## CaH2F4 (Fddd)
HSE06 results
V/N: 10.8 Å^3/atom

## Sc4SnGeS2 (P2/m)
PBEsol results
V/N: 19.4 Å^3/atom